At the r2SCAN level, amorphous Ti<sub>42</sub>Si<sub>8</sub>N<sub>50</sub> (ISPIN = 1) (remark: a learned potential made the glass) shows an average Bader charge on N atoms of -1.82 e, an average Bader charge on Si atoms of 1.97 e and an average Bader charge on Ti atoms of 1.79 e.